| Crystal | Symmetry | Method | Real part of the dielectric constant at a wavelength of 633 nm | Imaginary permittivity ε″ at 633 nm |
|---|---|---|---|---|
| ZrCuZn11 | C2/m | r²SCAN | -0.01 | 23 |
| CaLaNi₄ | F-43m, no. 216 | r²SCAN | -3.1 | 18 |